r2SCAN+U+rVV10 gives rhombohedral NiBr<sub>2</sub> (nickel dibromide) (space group R-3m, no. 166) (remark: without LO-TO splitting) a highest phonon wavenumber at q = 0 (without LO–TO splitting) of 226 cm⁻¹.